DFT results

| Crystal | Space group | Theory | Alloy formation enthalpy from the C2/m parent compounds WAlO₄ and WInO₄ [meV/atom] |
|---|---|---|---|
| W₂AlInO₈ | Cm | HSE | 19.39 |